formula & space group & system & theory & result \\
\hline
cubic cesium germanium bromide & Pm$\bar{3}$m & - & PET-OMAD-S (machine-learned potential) & highest zone-centre vibration of the computed cell 162.2 cm⁻¹ \\
monoclinic ZnAt$_{2}$ & C2/c & - & HSE06+D3 & highest zone-centre vibration of the computed cell 186.6 cm⁻¹ \\
InGa2AlSb4 & Amm2 & - & HSE & highest zone-centre vibration of the computed cell 316.8 cm⁻¹; energy of mixing from In3AlSb4 and Ga3AlSb4 in the Amm2 structure 12.18 meV/atom \\
tetragonal magnesium sulfide (MgS) & I$\bar{4}$m2 & in the MnS lattice & HSE & highest zone-centre vibration of the computed cell 349.4 cm⁻¹ \\
trigonal CaMgVI$_{6}$ & P312 & - & vdW-DF2 & highest zone-centre vibration of the computed cell 201.3 cm⁻¹; largest spin moment on one atom 2.623 μB; energy of mixing from Mg2VI6 and Ca2VI6 in the P-31m structure 4.376 meV/atom \\
CsLi2Cl3 & P-4m2 & - & HSE & highest zone-centre vibration of the computed cell 387.8 cm⁻¹ \\
Ag2Sb2SeS5 & Cm & - & GGA-PBEsol & highest zone-centre vibration of the computed cell 438.2 cm⁻¹ \\
orthorhombic Hf$_{3}$VO$_{8}$ & Immm & - & r²SCAN & highest zone-centre vibration of the computed cell 819.7 cm⁻¹; largest spin moment on one atom 0.890 μB \\
tetragonal BaAlGaTe$_{4}$ & P$\bar{4}$2m & - & HSE & highest zone-centre vibration of the computed cell 336.2 cm⁻¹; energy of mixing from BaAl2Te4 and BaGa2Te4 in the P4/nbm structure 0.984 meV/atom \\
tetragonal strontium stannate & I4/mcm & - & PBEsol+U+D3(BJ)-ATM & highest zone-centre vibration of the computed cell 759.5 cm⁻¹ \\
orthorhombic Ba$_{3}$GeS$_{3}$O$_{2}$ & Cmm2 & - & GGA-PBEsol & highest zone-centre vibration of the computed cell 653.8 cm⁻¹ \\
orthorhombic Ba$_{2}$AuAgAs$_{2}$ & Amm2 & - & PET-MAD-S 1.6 (machine-learned potential) & highest zone-centre vibration of the computed cell 171.7 cm⁻¹ \\